DFT results

Crystal	Space group	Theory	Result
Ge2Pd2Sm	I4/mmm	DFT-r2SCAN	phonon energy at 50% accumulation of the 77 K electrical resistivity 9.0 meV
GeTa2O6	Cc	DFT-r2SCAN	total (electronic + ionic) dielectric constant 32
Lu(OH)<sub>2</sub>Cl	P2<sub>1</sub>/m	r2SCAN+rVV10	averaged Lu self-IFC 231 N/m; averaged O self-IFC 393 N/m; averaged H self-IFC 275 N/m; averaged Cl self-IFC 70 N/m
Sn<sub>3</sub>O<sub>4</sub>	Pbam	DFT-r2SCAN	total (electronic + ionic) dielectric constant 15